{"compound": "HfTi2VO8", "space_group": "Cmm2", "system": "gallium substitutional on titanium (site 2 of 2), 1 in 4", "method": "r²SCAN", "substitution energy [eV]": 3.94}
{"compound": "SnSi5Ge6", "space_group": "Pm", "system": "neutral oxygen at an interstitial site, 24-atom cell", "method": "HSEsol", "calculated widest gap near the Fermi level [eV]": 0.552, "calculated gap between filled and empty levels [eV]": 0.552}
{"compound": "TiMoS4", "space_group": "P-6m2", "system": "neutral molybdenum antisite on the sulfur site (next to 3 Mo), 24-atom cell, from the pure elements", "method": "PET-OMat-S (machine-learned potential)", "remark": "doubtful: it includes the strain energy of another functional's geometry", "defect formation energy [eV]": 3.23}
{"compound": "TaTiCN", "space_group": "P4/mmm", "system": "neutral Ti vacancy, 32-atom cell", "method": "AM05", "density of states within about 0.4 eV of the Fermi level [states/eV per atom]": 0.325}
{"compound": "Ti3SnS8", "space_group": "P-3m1", "method": "PBE+D3(BJ)", "energy of formation [eV per atom]": -1.15}
{"compound": "InAl2GaO6", "space_group": "R3", "method": "GGA-PBE", "remark": "doubtful: it includes the strain energy of another functional's geometry", "energy of mixing from InAl3O6 and InGa3O6 in the R3 structure [meV/atom]": 12.93}
{"compound": "TaNb5N6", "space_group": "P-62m", "method": "MACE-MPA-0 (machine-learned potential)", "lowest optical phonon at the zone centre (negative if imaginary) [cm⁻¹]": 163.7}
{"compound": "In4GaP5", "space_group": "R3m", "method": "GGA-PBE", "mean electron mass [electron masses]": 0.05}
{"compound": "BiTeCl (bismuth tellurium chloride)", "space_group": "P6_3mc", "system": "freestanding sheet, 1 layer", "method": "r2SCAN+D3(BJ)", "remark": "doubtful", "electron affinity [eV]": 4.89}
{"compound": "SrB6 (strontium boride)", "space_group": "Pm-3m", "system": "neutral vacant strontium site, 56-atom cell, B-rich", "method": "r²SCAN", "remark": "doubtful", "defect formation energy [eV]": 2.14}
{"compound": "V2TaAsS6", "space_group": "Cm", "system": "sheet, 1 layer", "method": "rev-vdW-DF2", "calculated smallest direct gap [eV]": 0.315}
{"compound": "HfTiO4", "space_group": "C2/m", "method": "WC", "calculated band gap [eV]": 3.36, "measured": "HfTiO4 (orthorhombic, Pbcn): optical gap = 3.42 eV (nanostructure, nanocrystalline sputtered film, allowed indirect transition, optical transmission)"}
{"compound": "TiVSi4", "space_group": "F222", "method": "GGA-PBEsol", "volume [Å³ per atom]": 13.1}
{"compound": "α-niobium hemicarbide", "space_group": "Pnma", "system": "neutral boron at an interstitial site, 24-atom cell", "method": "GGA-PBEsol", "density of states within about 0.4 eV of the Fermi level [states/eV per atom]": 0.407}
{"compound": "Au3Cu", "space_group": "Pm-3m", "system": "(111) surface, 9.2 Å film", "method": "GGA-PBEsol", "density of states within about 0.2 eV of the Fermi level [states/eV per atom]": 0.233}
{"compound": "TaNbC", "space_group": "P3m1", "system": "(11-20) surface, 7.8 Å film", "method": "GGA-PBE", "density of states within about 0.2 eV of the Fermi level [states/eV per atom]": 0.632}
{"compound": "beta-mercury(II) sulfide", "space_group": "F-43m", "system": "lithium substitutional on mercury, 1 in 16", "method": "r²SCAN", "remark": "doubtful", "substitution energy [eV]": -1.39}
{"compound": "tetragonal ferrous telluride", "system": "freestanding sheet, 1 layer", "method": "rev-vdW-DF2", "mean distance to the nearest neighbour [Å]": 2.550, "height between the outermost atoms [Å]": 3.689, "lattice constant a [Å]": 3.579}
{"compound": "Ti2N2ClBr", "space_group": "Pmm2", "system": "freestanding sheet, 1 layer", "method": "PBE+D3(BJ)", "hole mass (harmonic mean over directions) [m_e]": 0.200}
{"compound": "CdSnP2 (cadmium tin diphosphide)", "space_group": "R3m", "method": "GGA-PBE", "density of states within about 0.2 eV of the Fermi level [states/eV per atom]": 0.143}
{"compound": "CaCN2 (calcium carbodiimide)", "space_group": "R-3m", "system": "neutral carbon antisite on the nitrogen site, 32-atom cell", "method": "GGA-PBE", "calculated widest gap near the Fermi level [eV]": 3.018, "calculated gap between filled and empty levels [eV]": 0.000}
{"compound": "GeSb2Se4", "space_group": "R3m", "method": "AM05", "calculated smallest direct gap [eV]": 0.290}
{"compound": "chalcopyrite zinc silicon diphosphide", "method": "GGA-PBE", "energy of formation [eV per atom]": -0.33, "measured": "formation enthalpy = -123.9 kJ/mol"}
{"compound": "Y3ThN4", "space_group": "Pm-3m", "method": "r²SCAN", "energy of formation [eV per atom]": -1.91}